DFT results

Compound  Functional  Singlet energy relative to the triplet [eV]
[OV]⁰ point defect in the 3C polytype of SiC at (+2, +2, −1) percent strain  r²SCAN with broken-symmetry determinants  0.17
NV⁻ in diamond with cap Ge and side Si at (−1, +2, −1.5)% strain  r²SCAN energies of spin-polarised determinants  0.079
NV⁻ center in 3C-SiC with three Ge cap atoms under (−2, −2, +1.5)% strain  r²SCAN with broken-symmetry determinants  0.20